Simulation summary

adsorbed Si2Cl6 on Co/Si-terminated CoSi(100)
functional: r²SCAN+rVV10//rev-vdW-DF2
remark: the same calculation in rev-vdW-DF2 missed its lab check on binding energies; some starts fell apart, so it may be short-lived; the slab's lower magnetic state isn't used
harmonic free energy of adsorption at 10 Pa (200 °C): -0.48 eV
harmonic free energy of adsorption at 10 Pa (300 °C): -0.20 eV
harmonic free energy of adsorption at 10 Pa (400 °C): 0.08 eV

BH2OH adsorbed on W(110)
functional: r²SCAN+rVV10//rev-vdW-DF2
remark: the same calculation in rev-vdW-DF2 missed its lab check on binding energies
harmonic free energy of adsorption at 10 Pa (200 °C): -1.41 eV
harmonic free energy of adsorption at 10 Pa (300 °C): -1.13 eV
harmonic free energy of adsorption at 10 Pa (400 °C): -0.86 eV